First-principles data

Within DFT-r2SCAN, Y3Pd2Al7 in R-3m is found to have a unit cell dimension a of 5.487 Å and a cell parameter along the c axis of 25.97 Å.